[hybrid DFT (HSE06)] an O vacancy with added NH near the interface of amorphous Al2O3 on amorphous InGaZnO4, 6.4 Å into the amorphous InGaZnO4 from interface 1 (remark: one site in one model; this method missed its lab check): isotropic 14N hyperfine parameter at the most spin-polarized atom in charge state +1 = 29.1 MHz